Calculated properties

| formula | space group | system | theory | remark | result |
|---|---|---|---|---|---|
| MoO2Cl2 adsorbed on Si-terminated tetragonal MoSi2(112) precovered with 4.8 Cl per nm² | - | 1.24 nm² cell | r2SCAN+rVV10//rev-vdW-DF2 | the same calculation in rev-vdW-DF2 missed its lab check on clean surfaces; the surface itself rearranges; the layer rearranges into a higher form than its reference, and a lower one may exist | adsorption energy E_ads (negative = bound) -2.55 eV |
| gaseous SOI2 | - | name: diiodooxosulfur | G0W0@ωB97X-D3(BJ)//ωB97X-D3(BJ) | not checked against measurements | binding energy of occupied level 11, counted from the highest, with levels of like energy grouped 21.8 eV; binding energy of occupied level 12, counted from the highest, with levels of like energy grouped 23.8 eV; binding energy of occupied level 13, counted from the highest, with levels of like energy grouped 32.9 eV |
| hydroxylated α-cristobalite SiO2(101) (single silanols, 4.9 OH/nm²) | - | band of the O-H stretch of hydrogen-bonded OH bonded to Al and Si (one mode per cell) at the reacting site after the step O-SiMe3* + AlCl3 → O-AlCl2* + SiMe3Cl (earlier: SiMe3(NMe2) binds at O-H and loses NMe2 as HNMe2), simulation cell of 1.6 nm² | PBEsol | such values missed their lab check in r2SCAN+rVV10; the product may have lower forms | band position (harmonic approximation) 2772 cm^-1 |
| AlSb | F-43m | coherent (111) twin boundary, twinned by rotation, not reflection, boundary recurring every 36 Å | r2SCAN | not checked against measurements | calculated band gap of the unfaulted crystal 1.503 eV |
| amorphous-phase InGaZnO4 | - | O atom (bonded to 1 Ga and 2 Zn; 2.55 Å from the defect) at an O vacancy holding one H (charge -1; as H on metal; the missing O was bonded to 2 In, 1 Ga and 1 Zn; nearest metals In at 1.8 Å, Zn at 1.9 Å, Ga at 2.3 Å, In at 2.6 Å and Zn at 3.0 Å) | r2SCAN | not checked against measurements; a learned potential made the glass; it may ionize in a larger cell; metals trap two of the electrons, and in HSE06 such forms are almost never as stable as charge +1; without the cell's charged background, about 0.2 eV higher per unit of positive charge; with the core hole its sign may differ | O 1s binding energy shift without final-state effects, relative to the O average in the defect-free film -0.37 eV; O 1s binding energy shift without final-state effects, relative to the same atom in the absence of the defect -0.09 eV |
| m-O2Zr | - | Si–La defect pair (Si_Zr–La_Zr), charge 0, spin 1/2, about C1 symmetry, nucleus: Zr with 7 O at 2.08 to 2.27 Å, 2.27 Å from the atom with the most spin | PBEsol on HSE06 geometries | a lower, rearranged state exists; the isotropic part lacks core polarization | b(⁹¹Zr) (axial hf coupling, A∥ = a + 2b) -0.20 MHz |
| regular Hf-O bond near the interface of the (100) face of orthorhombic HfO2 on amorphous SiO2 | - | 0.6 Å into the orthorhombic HfO2 from interface 1, total charge 0, reaction: Hf-O + H2 → Hf-H + H-O | HSE06 | one path at one site in one model; not checked against measurements | relative energy of the initial state (zero: separated neutral site and H2 gas molecule) 0.19 eV; TS energy referenced to the separated reactants, neutral site and gas-phase H2 1.78 eV; EFS relative to neutral site + H2(g) 0.90 eV |
| hydroxylated m-HfO2(-111) with 2.3 terminal and 2.3 bridging OH groups per nm² | - | band of the antisymmetric Hf-O stretch of O bonded to three Hf and Mo (mixed with the antisymmetric Mo-F stretch of F bonded to Hf and Mo; the lower in wavenumber of 2 such; one mode per cell) at the reacting site after the step O-H* + MoF6 → O-MoF5* + HF, simulation cell of 1.3 nm² | r2SCAN+rVV10 | other bonds also changed, which the equation doesn't show; the product may have lower forms | bond length averaged over the stretching bonds 2.487 angstrom; Cartesian IFC between the bonded atoms in the bond direction 0.1 eV/Å² |
| S-substitutional Sc in freestanding ML 2H-MoS2 | - | - | HSE06 | - | equilibrium charge state at midgap 0.00 e; most positive stable charge state 1 e; smallest stable q (signed) -1 e |
| N on Si's site with added H near the interface of nitrided SiO2 on Si(001) | - | Si side of interface 1, d = 4.2 Å | HISS | one site in one model; not checked against measurements | energy change on passivation, with atoms exchanged with H2 molecules and the Fermi level at the centre of the silicon band gap (negative if energy is released) -0.99 eV |
| interstitial O near the interface of amorphous Al2O3 on bixbyite In2O3(001) | - | 0.0 Å into the amorphous Al2O3 from interface 2, bonded to 1 Al + 1 In + 1 O at charge +2, bonded to 4 In at charge -2 | HSE06 | one site in one model; a metastable level; the defect moves or rebonds away from this site; its depth differs with its charge; this method missed its lab check | vertical level above valence band of bixbyite In2O3 (charge -1 to -2) 3.72 eV; reorganization energy in the final charge state, q = -1 → -2 1.56 eV; mass-weighted structural difference between the equilibrium geometries in charge states -1 and -2 3.9 amu^½ Å |
| vitreous LaAlO3 | - | reaction La-O + H2 → La-H + H-O of one molecule with one La-O bond, at one 2.4 Å bond picked for a low transition state, with the attacked La bonded to 7 O, and the leaving O to 1 Al and 2 La at angles of 102° and 125° to the bond, at the transition state | r2SCAN+rVV10 | a learned potential made the glass | Bader effective charge of the La being attacked 2.18 e; q_Bader(leaving O) -1.47 e; net Bader charge on the reacting molecule's attacking H -0.33 e; Bader effective charge of the H atom that undergoes transfer 0.27 e |